Calculated properties

compound	space group	system	theory	remark	surface energy [J/m2]	experiment
Pd1 Se1 Te1 (010) surface	C2/m	slab thickness = 7.9 Å	GGA-PBE	-	0.61	-
As1 Ga1 In1 N1 (11-20) surface	P3m1	slab thickness = 3.7 Å	revPBE+D3(BJ)	doubtful: it includes the strain energy of another functional's geometry	0.23	-
4H-Ag (0001) surface	P6_3/mmc	slab thickness = 12.1 Å	MACE-MPA-0 (machine-learned potential)	-	0.70	Ag (Fm-3m): mean surface energy = 1.14 J/m² (crystal-vapor)
Mg1 S2 (11-20) surface	R-3m	slab thickness = 10.0 Å	PET-OMAD-S (machine-learned potential)	-	0.65	-
BAl2P2As	Imm2	(100) surface, 3.7 Å film	CHGNet 0.3.0 (machine-learned potential)	-	0.44	-
B2 Co1 Ni1 (010) surface	Amm2	slab thickness = 4.4 Å	LDA	doubtful: it includes the strain energy of another functional's geometry	3.47	-
Ga1 Sb1 (110) surface	-	slab thickness = 17.3 Å	PBEsol+D3	doubtful: it includes the strain energy of another functional's geometry	0.71	-
delta-Ni3Sb (100) surface	-	slab thickness = 8.6 Å	vdW-DF2	doubtful: it includes the strain energy of another functional's geometry	0.76	-
InGaAs2	Cm	(010) surface, 4.2 Å film	LDA	doubtful: it includes the strain energy of another functional's geometry	0.56	-
CsCl-type NiMn (110) surface	-	slab thickness = 8.1 Å	GGA-PBE	doubtful: it includes the strain energy of another functional's geometry	1.71	-
alpha-Ti (0001) surface	-	slab thickness = 11.5 Å	WC	doubtful: it includes the strain energy of another functional's geometry	2.13	Ti (P63/mmc): mean surface energy = 1.7 J/m²
W5Mo	Cmmm	(010) surface, 6.8 Å film	r²SCAN+SOC	doubtful: it includes the strain energy of another functional's geometry	3.55	-
Ge2 Mo1 Si2 W1 (010) surface	Cm	slab thickness = 6.6 Å	PET-OMat-S (machine-learned potential)	-	2.15	-
rutile TiO2	P42/mnm	(110) surface, 12.9 Å film	GGA-PBEsol	doubtful: it includes the strain energy of another functional's geometry	0.50	TiO2 (rutile, P42/mnm): mean surface energy = 2.2 J/m² (anhydrous surface)
B1 Fe1 Ni1 (110) surface	Fmmm	slab thickness = 5.3 Å	GGA-PBEsol	-	2.76	-
TiTa	Cmmm	(100) surface, 9.7 Å film	PET-MAD-S 1.6 (machine-learned potential)	-	2.27	-